Relaxed structures from a DFT study of the etch step *RuO2 + *F → RuO2F(g) (the Ru is an adatom, and takes F from the terrace) on Ru(10-10) with 9.8 F per nm² on its terrace

They can include metastable forms and reference structures, such as a clean host or a free molecule. Learned potentials proposed many of the starting structures, and made any amorphous part.

A slab (F9O2Ru65, net moment 0.2 μB), relaxed in r2SCAN+rVV10 with the first 32 atoms held:
76
Lattice="10.788 0 0 -5.394 8.5036 0 0 0 22.5" pbc="T T F"
Ru 0 1.063 6
Ru 2.697 1.063 6
Ru 5.394 1.063 6
Ru 8.091 1.063 6
Ru -2.697 5.315 6
Ru 0 5.315 6
Ru 2.697 5.315 6
Ru 5.394 5.315 6
Ru -1.349 3.189 6.779
Ru 1.349 3.189 6.779
Ru 4.046 3.189 6.779
Ru 6.743 3.189 6.779
Ru -4.045 7.441 6.779
Ru -1.348 7.441 6.779
Ru 1.349 7.441 6.779
Ru 4.046 7.441 6.779
Ru 1.349 1.063 8.336
Ru 4.045 1.063 8.336
Ru 6.743 1.063 8.336
Ru 9.44 1.063 8.336
Ru -1.349 5.315 8.336
Ru 1.349 5.315 8.336
Ru 4.046 5.315 8.336
Ru 6.743 5.315 8.336
Ru 0 3.189 9.114
Ru 2.697 3.189 9.114
Ru 5.394 3.189 9.114
Ru 8.091 3.189 9.114
Ru -2.697 7.441 9.114
Ru 0 7.441 9.114
Ru 2.697 7.441 9.114
Ru 5.394 7.441 9.114
Ru 0 1.062 10.711
Ru 2.697 1.05 10.723
Ru 5.391 1.06 10.705
Ru 8.088 1.071 10.706
Ru -2.692 5.326 10.734
Ru -0.035 5.303 10.664
Ru 2.704 5.311 10.664
Ru 5.428 5.326 10.663
Ru 4.065 3.209 11.419
Ru 1.332 7.424 11.409
Ru -1.348 3.187 11.461
Ru 1.35 3.196 11.467
Ru 6.738 3.177 11.47
Ru -4.039 7.433 11.502
Ru -1.347 7.445 11.52
Ru 4.052 7.454 11.471
Ru 6.725 1.045 12.958
Ru 1.317 1.055 13.034
Ru 4.006 1.106 12.999
Ru 9.436 1.093 13.003
Ru -1.324 5.314 12.992
Ru 1.368 5.339 12.97
Ru 4.022 5.341 12.953
Ru 6.72 5.275 12.997
Ru 8.09 3.146 13.744
Ru 5.329 3.196 13.725
Ru 2.722 3.289 13.745
Ru 2.64 7.399 13.749
Ru 0.102 3.212 13.849
Ru -2.794 7.424 13.843
Ru 0.073 7.394 13.769
Ru 5.418 7.379 13.882
F 0.628 1.393 14.934
F 6.616 0.236 14.955
F 8.793 1.661 14.965
F 4.416 1.769 14.975
F 6.604 4.381 14.998
F -1.358 4.479 14.965
Ru 2.741 5.344 15.165
O 3.916 7.043 15.189
O 1.577 3.716 15.267
F -1.3 7.296 15.274
F -4.036 7.315 15.453
F 2.766 5.397 17.029
